DFT results

zinc-blende lead telluride by SevenNet-l3i5 (machine-learned potential) (remark: doubtful: the cell is unstable against strain in DFT) → elastic stiffness constant C$_{11}$ 24.55 GPa, elastic stiffness constant C$_{12}$ 22.74 GPa, elastic stiffness constant C$_{44}$ -3.95 GPa
ruthenium silicide (RuSi$_2$) (Fm$\bar{3}$m, No. 225) by SevenNet-l3i5 (machine-learned potential) (remark: doubtful: the cell is unstable against strain in DFT) → elastic stiffness constant C$_{11}$ 124.3 GPa, elastic stiffness constant C$_{12}$ 176.5 GPa, elastic stiffness constant C$_{44}$ -203.7 GPa
CdGeSeTe (R3m) by MACE-MPA-0 (machine-learned potential) → elastic stiffness constant C$_{11}$ 36.27 GPa, elastic stiffness constant C$_{12}$ 21.91 GPa, elastic stiffness constant C$_{13}$ -0.86 GPa, elastic stiffness constant C$_{33}$ 24.52 GPa, elastic stiffness constant C$_{44}$ -20.32 GPa
ruthenium niobium nitride (RuNbN$_2$) (P3m1, No. 156) by MACE-MPA-0 (machine-learned potential) → elastic stiffness constant C$_{11}$ 248.5 GPa, elastic stiffness constant C$_{12}$ 191.9 GPa, elastic stiffness constant C$_{13}$ 126.4 GPa, elastic stiffness constant C$_{33}$ 160.9 GPa, elastic stiffness constant C$_{44}$ -3.32 GPa
lutetium scandate (P3m1, No. 156) by SevenNet-0 (machine-learned potential) → elastic stiffness constant C$_{11}$ 258.8 GPa, elastic stiffness constant C$_{12}$ 169.3 GPa, elastic stiffness constant C$_{13}$ 115.0 GPa, elastic stiffness constant C$_{33}$ 169.5 GPa, elastic stiffness constant C$_{44}$ 73.58 GPa
BSbGaAl2As5 (R3m) by PET-OMat-S (machine-learned potential) → elastic stiffness constant C$_{11}$ 85.19 GPa, elastic stiffness constant C$_{12}$ 44.14 GPa, elastic stiffness constant C$_{13}$ 32.97 GPa, elastic stiffness constant C$_{33}$ 99.01 GPa, elastic stiffness constant C$_{44}$ -126.1 GPa
Hg1 Pb1 S1 Se1 (P3m1, No. 156) by PET-MAD-S 1.6 (machine-learned potential) → elastic stiffness constant C$_{11}$ 48.39 GPa, elastic stiffness constant C$_{12}$ 31.56 GPa, elastic stiffness constant C$_{13}$ 28.87 GPa, elastic stiffness constant C$_{33}$ 46.34 GPa, elastic stiffness constant C$_{44}$ -6.58 GPa
Ni-Co-Sn compound Ni$_2$CoSn (F$\bar{4}$3m, No. 216) by MACE-MPA-0 (machine-learned potential) (remark: not the ground state) → elastic stiffness constant C$_{11}$ 166.8 GPa, elastic stiffness constant C$_{12}$ 176.2 GPa, elastic stiffness constant C$_{44}$ 95.75 GPa
lithium carbide (LiC) (I4$_1$/acd, No. 142) by MACE-MPA-0 (machine-learned potential) → elastic stiffness constant C$_{11}$ 90.31 GPa, elastic stiffness constant C$_{12}$ 49.32 GPa, elastic stiffness constant C$_{13}$ 25.58 GPa, elastic stiffness constant C$_{33}$ 78.47 GPa, elastic stiffness constant C$_{44}$ -10.58 GPa
Br1 Li4 N1 (P$\bar{4}$3m, No. 215) by revPBE (remark: doubtful: the cell is unstable against strain in DFT) → elastic stiffness constant C$_{11}$ 13.34 GPa, elastic stiffness constant C$_{12}$ 17.33 GPa, elastic stiffness constant C$_{44}$ 8.39 GPa
LaBC (I4mm) by PET-OMat-S (machine-learned potential) → elastic stiffness constant C$_{11}$ 120.6 GPa, elastic stiffness constant C$_{12}$ 40.28 GPa, elastic stiffness constant C$_{13}$ 17.17 GPa, elastic stiffness constant C$_{33}$ 252.4 GPa, elastic stiffness constant C$_{44}$ -19.62 GPa
cesium rubidium magnesium bromide (CsRbMg$_2$Br$_6$) (P$\bar{6}$m2, No. 187) by PET-MAD-S 1.6+D3(BJ) (machine-learned potential) → elastic stiffness constant C$_{11}$ 34.25 GPa, elastic stiffness constant C$_{12}$ 12.39 GPa, elastic stiffness constant C$_{13}$ 3.64 GPa, elastic stiffness constant C$_{33}$ 51.37 GPa, elastic stiffness constant C$_{44}$ -1.78 GPa
Cd1 Fe2 O6 Si1 (P$\bar{3}$m1, No. 164) by PET-OMat-S (machine-learned potential) → elastic stiffness constant C$_{11}$ 111.3 GPa, elastic stiffness constant C$_{12}$ 154.1 GPa, elastic stiffness constant C$_{13}$ 136.2 GPa, elastic stiffness constant C$_{33}$ 245.5 GPa, elastic stiffness constant C$_{44}$ 45.16 GPa
titanium vanadium oxide (TiVO$_4$) (I$\bar{4}$m2, No. 119) by MACE-MPA-0 (machine-learned potential) → elastic stiffness constant C$_{11}$ 193.2 GPa, elastic stiffness constant C$_{12}$ 223.7 GPa, elastic stiffness constant C$_{13}$ 133.6 GPa, elastic stiffness constant C$_{33}$ 183.8 GPa, elastic stiffness constant C$_{44}$ 9.92 GPa
In2GaAlS6 (R3) by SevenNet-l3i5 (machine-learned potential) → elastic stiffness constant C$_{11}$ 116.4 GPa, elastic stiffness constant C$_{12}$ 72.35 GPa, elastic stiffness constant C$_{13}$ 31.92 GPa, elastic stiffness constant C$_{33}$ 88.10 GPa, elastic stiffness constant C$_{44}$ 6.47 GPa
calcium zinc oxide (CaZnO$_2$) (R3m, No. 160) by rigid-ion Morse (force field) → elastic stiffness constant C$_{11}$ 111.8 GPa, elastic stiffness constant C$_{12}$ 70.10 GPa, elastic stiffness constant C$_{13}$ 74.59 GPa, elastic stiffness constant C$_{33}$ 203.6 GPa, elastic stiffness constant C$_{44}$ -4.38 GPa